Ca3NiCu2 (Pnma) | r2SCAN | heat of formation: -0.09 eV per atom
Cu2C5NH12Br3 (P-1) | r²SCAN+rVV10 | heat of formation: -0.27 eV per atom
CeIrZn2 (Cmcm) | r2SCAN | heat of formation: -0.58 eV per atom
SmCu2Ge2 (I4/mmm) | r2SCAN | heat of formation: -0.58 eV per atom
ordered CaTe0.25S0.75 (I4/mmm) | r2SCAN | heat of formation: -2.25 eV per atom
SmScO3 (Pnma) | r²SCAN+rVV10 | heat of formation: -3.89 eV per atom
TiNb2C3 (P-3m1) | r2SCAN | heat of formation: -0.77 eV per atom
Y4AgS2 (Cmcm) | r2SCAN | heat of formation: -1.41 eV per atom
K2CdGeTe4 (I-42m) | r2SCAN | heat of formation: -0.74 eV per atom
SrInBi2 (P4/mmm) | r²SCAN+rVV10 | heat of formation: -0.52 eV per atom
ScTaC (Pmmn) | r2SCAN | heat of formation: -0.64 eV per atom
Zr8Al16C19F (R3m), no spin | r2SCAN | heat of formation: -0.60 eV per atom